Computed values

| compound | symmetry | method | result |
|---|---|---|---|
| TiWC | P3m1 | PBE | volume 12.6 Å³/atom |
| Pb3Si | R3m | MACE-MPA-0 (machine-learned potential) | elastic constant C44 4.40 GPa; Poisson's ratio (Hill average) 0.420; longitudinal speed of sound in a polycrystal 2.372 km/s; transverse speed of sound in a polycrystal 0.880 km/s; elastic Debye temperature 90.22 K |